First-principles data

* a 2-atom Ti cluster on TiN(111), with a full layer of F in the places of the next N, lowest form found, including any reaction with the surface: r2SCAN+rVV10 (remark: it reacts with the surface, and a lower structure may well be missing; an idealized termination) d_min(Ti-Ti) in the cluster 2.70 Å, distance to the nearest surface F atom 1.84 Å, sum of the Bader charges of the cluster atoms 1.83 e, net Hirshfeld spin moment of the cluster 1.6 Bohr magnetons, cluster–support adhesion energy, E_adh (gas-phase cluster fixed in the adsorbed geometry as reference, positive for binding) 5.34 eV